crystal, symmetry, system, functional, remark, result
adsorbate-free Ir(111), -, "Cl atom (bonded to Mo) of intact adsorbed MoCl5, 0.98 nm⁻² coverage", r²SCAN ΔSCF on r²SCAN+rVV10 geometries, "not checked against measurements; may be in another magnetic state; a charge-transfer final state, so the main line may lie higher", "ΔBE(Cl 2p3/2) vs. Cl bonded to H in HCl(g) (adsorbate-free surface work function Φ added) -4.82 eV; final-state term of ΔBE(Cl 2p3/2) vs. Cl bonded to H in gas-phase HCl, after adding the work function Φ of the adsorbate-free surface -4.40 eV"
dipolar dissociation (DD) channel e⁻ + WO2Cl → O⁻ + [WOCl]⁺ + e⁻ (gas phase), -, -, B2GP-PLYP-D3(BJ)//ωB97X-D3(BJ), not checked against measurements, thermochemical threshold at 0 K 14.33 eV
N dangling bond (backed by two Si and one Ga) with added H near the interface of Si3N4 on the polar faces of GaN, -, 1.4 Å from the Ga-face GaN (0001) interface (interface 1) into the amorphous Si3N4, r2SCAN, one site in one model; shallow levels aren't counted; a lower structure may be missing, charge state stable throughout the band gap of GaN 0.00 e
an extra Al atom in amorphous MoN, -, "relaxed from the largest voids, mean over sites", r2SCAN, a learned potential made the glass, Bader charge of Al at its equilibrium site 2.40 e; V_Bader(Al) at the energy minimum 4.2 Å³; local magnetic moment of Al in the relaxed position 0.0 μB; d_NN of Al at its relaxed site 1.84 Å
one Sc atom on free-standing monolayer 1T-ZrS2 with one S vacancy in the upper face, -, -, HSE06+rVV10 on r²SCAN+rVV10 geometries, not checked against measurements; may not be converged; a trap on the path costs more to leave, "activation energy for passing through the sheet from above, starting from the landing site 1.34 eV; crossing barrier from the lower face to the upper face, with the landed adatom as initial state 1.29 eV"
reaction BH3(g) + e⁻ → BH2(g) + H⁻(g), -, -, B2GP-PLYP-D3(BJ)//ωB97X-D3(BJ), not checked against measurements, thermochemical threshold at 0 K 3.90 eV
Si-Si bond-breaking attack of H2F3⁻(aq) on the Si(SiH3)2(OH)-SiH3 cluster model of silicon, -, "associative attack at 1 molar etchant, with 3 more water molecules included explicitly", ωB97M-V/SMD//B3LYP-D4, this method missed its lab check, Gibbs free energy barrier at 25 °C (largest rise from the reactants or any preceding minimum) 77.0 kJ/mol; lg(k/s⁻¹) per bond from Eyring theory at 25 °C and c(etchant) = 1 mol/L -0.7; base-10 logarithm of the second-order rate constant per bond in L/(mol·s) from the Eyring equation at 25 °C and infinite dilution -0.7
neutral Li atom interacting with a neutral Ar atom in vacuum, -, "lowest electronic state found, relative to the separated-atom limit", scalar-relativistic MP2, not checked against measurements, interaction energy ΔE_int at 0.25 Å 910.5 eV; interaction energy ΔE_int at 0.3 Å 632.7 eV; interaction energy ΔE_int at 0.35 Å 449.0 eV; interaction energy ΔE_int at 0.4 Å 324.8 eV; interaction energy ΔE_int at 0.45 Å 239.9 eV; interaction energy ΔE_int at 0.5 Å 181.2 eV
SiHMe3 adsorbed on amorphous Si3N4 with 4.3 NH2 and 4.3 NH per nm², -, "coverage 0.86 per nm², reacted: split into SiC3H9 (on N) and H (on Si), 1 Si-H bond opened", RPBE-D3//r²SCAN+rVV10, "not checked against measurements; one small patch, and a learned potential made the glass; the surface is metastable, as it has a lower form; other products may be lower", "reaction energy for chemisorption from the gas, with reaction at the surface (negative = exothermic) -0.65 eV"
beta-Ga2O3, C2/m, "Pb-on-Ga substitution (Pb(Ga)), minimum-energy configuration at every charge state", HSE06, not checked against measurements, "formation energy relative to the unstrained crystal at -1.5% hydrostatic volume strain, charge +1, Fermi energy at the valence band edge 182 meV; formation energy relative to the unstrained crystal at +1.5% hydrostatic volume strain, charge +1, Fermi energy at the valence band edge -178 meV; formation energy at -2% (001) biaxial strain relative to the unstrained crystal, charge state +1, Fermi level at the valence band maximum 349 meV; formation energy at +2% (001) biaxial strain relative to the unstrained crystal, charge state +1, Fermi level at the valence band maximum -254 meV; ΔE_f (q = +1, E_F = E_VBM) at -1% strain under uniaxial stress along [100] 30 meV; ΔE_f (q = +1, E_F = E_VBM) at +1% strain under uniaxial stress along [100] -28 meV"
N2H4* → NH2NH* + H* on Mo(110) precovered with 8.9 Cl/nm², -, in-plane cell area 1.12 nm², RPBE//rev-vdW-DF2, "the barrier may be too high, as the path starts above the reactants' lowest state; the layer rearranges into a higher form than its reference, and a lower one may exist", "saddle-point energy with respect to the gaseous reactant 1.98 eV; TS energy shift, covered minus clean surface, gas-referenced 2.20 eV"
Ti5Si3, P6_3/mcm, "Al in solid solution, rich conditions defined by equilibrium with the elemental solids or by vacancy formation energies falling to zero, other intermetallic or compound phases disregarded", optB86b-vdW on r²SCAN geometries, the same calculation in r2SCAN missed its lab check, "equilibrium activation energy for diffusion by the Ti vacancy mechanism, relative to its most stable site (Ti-rich limit) 7.02 eV; Q (V_Ti mechanism, equilibrium, Si-rich, from the most stable site) 3.89 eV"
the gas-phase dissociative ionization e⁻ + SnF(NH2)2 → Sn(NH2)2 + F⁺ + 2 e⁻, -, -, r²SCAN-D4//ωB97X-D3(BJ), not checked against measurements, thermochemical threshold at 0 K 20.89 eV
surface reaction TiI₄* → TiI₃* + I* on the Al-terminated γ-TiAl(110) surface, -, -, harmonic transition-state theory on rev-vdW-DF2, this method missed its lab check on barriers; DFT didn't follow the whole path, "common logarithm of the rate constant of the back reaction in s⁻¹ per site, at 300 °C and unit coverages -1.9; common logarithm of the reaction probability per molecule striking the surface from the gas at 300 °C 0.0"
polar orthorhombic (Pca21) Hf0.5Zr0.5O2 with Lu on 6.25% of the cation sites and compensating vacancies on 1.56% of the O sites, -, "stress-free, one quasi-random Hf15Zr15Lu2O63 cell, uniform polarization reversal with the polar and spacer layers swapping roles", r2SCAN, not checked against measurements, "polarization switching barrier 50.0 meV per formula unit; energy of the switched state relative to the initial state, with the dopant sites unchanged 13.6 meV per formula unit; P_sp (half the switching charge along c) 47.4 μC/cm²"
gaseous CoH(CO)2⁺, -, "doublet, cation of: dicarbonylhydridocobalt", ωB97X-D3(BJ), -, zero-point vibrational energy 0.625 eV; lowest harmonic vibrational frequency 89 cm⁻¹; ω_max (harmonic) 2337 cm⁻¹
oxygen vacancy in amorphous In–Ga–O (In:Ga = 1:1), -, -, DD-PBE0, a learned potential made the glass; not checked against measurements, "site-to-site spread (SD) of the lowest single-jump vacancy barrier, q = +2 0.33 eV"
a-MoO3 surface (4.1 OH nm⁻²) representing the native oxide of molybdenum, -, "reaction O-H* + Ru(acac)3 → O-Ru(acac)2* + Hacac (Ru(acac)3 = tris(acetylacetonato)ruthenium), A = 1.46 nm² per cell", HSE06-D3(BJ)//r²SCAN+rVV10, "r2SCAN+rVV10 missed its lab check on barriers; from a constrained structure, not a true saddle; one patch of a glass that a learned potential made", transition-state energy relative to the separated reactants -0.53 eV
O at the (11-22)[1-100] symmetric tilt grain boundary in hcp Ru, -, 1.06 solute atoms per nm², r2SCAN, this method missed its lab check, "segregation energy at the most stable site, relative to the most stable site in bulk Ru (negative = bound) -0.67 eV"
amorphous InGaZnO4 of low density (5.24 g/cm³), -, "O atom (bonded to 2 In and 1 Ga; 3.99 Å from the defect) at an O vacancy holding two H (charge 0; as two H on metals; the missing O was bonded to 2 In and 2 Zn; nearest metals Zn at 2.1 Å, In at 2.2 Å, Zn at 2.6 Å, In at 3.2 Å and Ga at 3.4 Å)", r2SCAN, such values missed their lab check; a learned potential made the glass; includes a lasting rearrangement of the glass, NQCC C_Q for ¹⁷O 5.12 MHz; η (EFG) 0.62
geminal-silanol-terminated α-quartz SiO2(0001) (9.7 OH nm⁻²), -, "etch step (*O)SiF3 + NH3(g) → *OH + SiF3(NH2)(g) (NH3 breaking the last Si-O back bond; once the site has reacted with 1 HF), simulation cell of 1.44 nm²", HSE06-D3(BJ)//r²SCAN+rVV10 with a ωB97M-V cluster correction, r2SCAN+rVV10 missed its lab check on barriers; a better way to the gas may need less; a higher saddle may lie on the way, "effective activation energy E_a,eff (largest rise from any state to any subsequent state, desorption included) 1.59 eV"
clean (110) surface of RuAl, -, "surface Ru atom (bonded to 6 Al and 4 Ru, and to C of the adsorbate; 0.1 Å above the adsorbate-free surface's top heavy atom; one of 2 alike) beside reacted Cr(CO)6 (split into C5CrO5 (on Al and Ru) and CO (on Al and Ru)), 1.00 nm⁻² coverage", r²SCAN ΔSCF on r²SCAN+rVV10 geometries, "its lab check passed, but had no case like this; other products may be lower", ruthenium 3d5/2 core-electron binding energy shift (ΔCEBE) from the same level in the substrate 0.04 eV; initial-state part of BE(Ru 3d5/2) − BE(substrate Ru 3d5/2) 0.05 eV; final-state term of ΔE_B(Ru 3d5/2) relative to the substrate peak -0.01 eV
P on the W site at the coincidence interface between tetragonal WSi2(110) and Ti-terminated TiN(111), -, "1 solute per 0.71 nm², 4:9 surface unit cell match, twist angle 0.2°, TiN strain 1.2% and 0.4%", PBEsol, "not checked against measurements; an idealized interface, with no sites tried inside the TiN", "solute binding energy at the most stable site relative to a substitutional site in bulk WSi2, negative if bound -3.48 eV"
the reaction CCHC* → CHC* + C* on Rh(111) precovered with 13.9 O per nm², -, 1.01 nm² cell, optB88-vdW//rev-vdW-DF2, "the same calculation in rev-vdW-DF2 missed its lab check on clean surfaces' barriers; an adsorbed atom has sunk below the surface; the saddle has no imaginary mode on a rigid slab; the surface itself rearranges; the layer rearranges into a higher form than its reference, and a lower one may exist; the barrier may be too low, as DFT didn't follow the whole path", reverse reaction barrier with respect to separately adsorbed products 1.90 eV
"indium zinc oxide (amorphous, 1 In per 3 Zn)", -, "Zn atom (bonded to 5 O at 2.06 to 2.14 Å), quenched structure 4, no defects", HSE06 on r²SCAN geometries, such values missed their lab check; a learned potential made the glass, ⁶⁷Zn NQCC (C_Q) 14.6 MHz
P21/m AuAl(010) with one adsorbed H atom per cell, -, "160 Å² surface cell, cell with β = 92°", r²SCAN + Boltzmann transport, this method missed its lab check on pure metals; a wider cell would probably scatter more, "diffuse scattering fraction 1 - p (0 for specular scattering) 0.319; Δρ·d per surface, thick-film limit, averaged over current directions 6.53 μΩ cm nm; surface-scattering contribution to the resistivity–thickness product per surface, thick-film limit, current along [100] 9.01 μΩ cm nm; added resistivity times thickness per surface of a thick film (current perpendicular to [100]) 4.04 μΩ cm nm; diffuse scattering cross section per defect 13.8 Å²; defect-induced increase in the resistivity-thickness product, scaled to a defect density of 1 nm⁻² 2.82 μΩ cm nm"
GaN, P6_3mc, "Ga-site Na at an a+c mixed threading dislocation (TMD), 1/3⟨11-23⟩ dislocation on (1-100), line parallel to [0001], energetically preferred core among those found, defect–defect distance along the line 10.4 Å", dielectric-dependent r²SCAN hybrid on r²SCAN geometries, the same calculation in r2SCAN missed its lab check in Si; may not be converged with the cell's size, "defect–dislocation binding energy at midgap E_F, q = 0 at the core and q = -2 in the bulk, positive for attraction 2.93 eV"
wurtzite ZnO with 8.33% Be on the cation sublattice, -, "(0001) film, equibiaxial strain -3%, one SQS realization, cell contents Zn44Be4O48", r2SCAN, not checked against measurements, piezoelectrically stiffened longitudinal sound velocity along the c axis 7.20 km/s
monoclinic HfO2, P21/c, "Sr on Hf's site, net spin 2 μB at charge +2 and 1 μB at charge +1, in a metastable form at charge +2", r2SCAN, one charge would lose its carrier to a band; depends on the cell's size; such values missed their lab check, emission bandwidth at 0 K for electron capture by a center of charge +2 0.38 eV
isolated slab with 6 metal-atom layers built from bulk P21/c HfO2 in the (-111) orientation, -, "Gd-doped in the first subsurface cation layer, 2 Gd on Hf sites and 1 oxygen vacancy per 44 Å², unpassivated", one-shot HSE06 on r²SCAN+rVV10 orbitals and geometries, not checked against measurements, energy of solution of bixbyite Gd2O3 with formation of monoclinic HfO2 0.452 eV per Gd
"hydroxylated monoclinic ZrO2(-111), with 4.5 bridging OH per nm²", -, "HfCl4 adsorbed on a full inhibitor layer of butanethiol (bound by BuSH + OH* → C4H9S* + H2O; 3.0 per nm²), less one molecule per cell,, 1.33 nm² cell", rev-vdW-DF2//r²SCAN+rVV10, not checked against measurements, energy change on adsorption of the intact molecule (negative if bound) -2.36 eV
adsorbate-free Si(001)-(2x1), -, "band of the wag of H bonded to two Si (mixed with the rock of SiH2 bonded to Ge and Si; wag of SiH2 bonded to Si; one mode per cell) at the reacting site after the step Si2H6(g) → Si2H5* + H* (at the two atoms of one dimer (bare Si and bare Ge)), in-plane cell area of 2.4 nm²", r²SCAN+rVV10, "not checked against measurements; this method's intensities are noisy on Si and Ge, and weak ones by twofold or more; the product may have lower forms", absolute IR intensity A per cell (E-field perpendicular to the surface) 2.3 km/mol